Computed values

ErB2C2 (space group P4/mbm) was studied in r²SCAN, where its density equals 7.15 g/cm³, its energy above competing phases equals -25 meV/atom and its states at Fermi level equals 0.17 per eV per atom.
Within r²SCAN, BiGaO3 (space group R3c) is found to have an electronic permittivity of 5.52, a lowest optical vibration at Γ of 81 cm⁻¹ and a highest vibration at Γ, with the longitudinal shift of 690 cm⁻¹.
Sc$_{4}$CS$_{3}$ (space group Cmmm) was studied in r²SCAN, where its volume equals 16.6 Å³ per atom.
VNa$_{3}$OS$_{3}$ (space group R3m) was studied in r2SCAN+rVV10, where its density equals 2.47 g/cm³, its energy above competing phases equals 48 meV/atom and its cohesive energy equals 4.07 eV/atom.
AlTiNi$_{2}$ (space group Fm$\bar{3}$m) was studied in GGA-PBE, where its net moment equals 0.00 μB per atom.
Within vdW-DF-cx, BaHgS2 (space group Cmc21) is found to have an energy of formation of -1.23 eV per atom.
Within r²SCAN, TaCoSr$_{2}$O$_{6}$ (space group Fm$\bar{3}$m) is found to have a net moment of 0.00 μB per atom.
Within r²SCAN, Co$_{3}$Hf (space group Pm$\bar{3}$m) is found to have a largest atomic moment of 1.21 μB, a magnetisation of 0.64 T, a size of the spin polarisation at Fermi level of 94 % and a lead of parallel spins over the best other order of 60 meV per magnetic atom. When Co3Hf (C15, Fd-3m) is measured, the saturation moment per atom is 0.09 μB.